ordered PtS0.6Se1.2Te0.2 (space group #156) was studied in LDA, where its density of electronic states g(E) within roughly 0.4 eV on either side of the Fermi level equals 0.297 states/eV per atom.
SrCaIrAuIn4 (space group #1) ((001) biaxial strain, ε = +2%) was studied in HSE12, where its density of electronic states g(E) within roughly 0.4 eV on either side of the Fermi level equals 0.367 states/eV per atom.
Within PBEsol, Ti8SiGeC4S2 (space group Imm2) is found to have a density of electronic states g(E) within roughly 0.4 eV on either side of the Fermi level of 0.348 states/eV per atom.
Within HSE06+D3(BJ), Zr2TiPtSe8 (space group #10) (pressurized to 4 GPa) is found to have a density of electronic states g(E) within roughly 0.4 eV on either side of the Fermi level of 0.077 states/eV per atom.